Simulation summary

* Hf2ZrTi3NiAl2 [#6]: PBE (remark: doubtful: it includes the strain energy of another functional's geometry) mixing energy relative to Hf3Ti3NiAl2 and Zr3Ti3NiAl2 in the Amm2 structure 3.611 meV/atom